{"compound": "gas-phase reaction CrCp(CO)2(NO) → Cr(CO)2(NO) + Cp", "method": "ωB97M-V//PBE0-D3(BJ)", "remark": "not checked against measurements; the functionals disagree widely; spin-contaminated", "bond dissociation energy at 298 K (as an enthalpy) [kJ mol⁻¹]": 404.1, "Gibbs free energy of reaction at 298 K and 1 bar [kJ mol⁻¹]": 331, "Gibbs free energy of reaction at 500 K and 1 bar [kJ mol⁻¹]": 281, "Gibbs free energy of reaction at 700 K and 1 bar [kJ mol⁻¹]": 231}